the BaAgAsTe3(110) surface in P21/m, monoclinic (7.8 Å thick) was studied in r2SCAN, where its electron affinity (EA) equals 3.30 eV.
Within rSCAN, a sheet of α-MgCl2 in R-3m, rhombohedral (2-layer) is found to have an electron affinity (EA) of 1.87 eV.